DFT results

pseudomorphic Os/Mo(110)
functional: RPBE
remark: the same calculation in r2SCAN+rVV10 missed its lab check on wetting
per-atom energy of deposited monolayer 1 relative to the unstrained bulk metal (negative if the film wets the substrate): 0.23 eV
ΔE per atom for adding monolayer 2 from unstrained bulk metal: 0.57 eV
ΔE per atom for adding monolayer 3 from unstrained bulk metal: 0.40 eV
excess surface energy of the monolayer-covered substrate over the bare substrate, bulk-metal reference: 0.52 J m-2
−E_ads per atom for the first monolayer, relative to free atoms (positive = bound): 7.36 eV
energy per atom to bury the first monolayer beneath the top substrate layer: 0.33 eV

pseudomorphic Os/Pd(111)
functional: rev-vdW-DF2
remark: the same calculation in r2SCAN+rVV10 missed its lab check on wetting
per-atom energy of deposited monolayer 1 relative to the unstrained bulk metal (negative if the film wets the substrate): 1.05 eV
ΔE per atom for adding monolayer 2 from unstrained bulk metal: -0.29 eV
ΔE per atom for adding monolayer 3 from unstrained bulk metal: -0.01 eV
excess surface energy of the monolayer-covered substrate over the bare substrate, bulk-metal reference: 2.54 J m-2
−E_ads per atom for the first monolayer, relative to free atoms (positive = bound): 7.66 eV
energy per atom to bury the first monolayer beneath the top substrate layer: -0.62 eV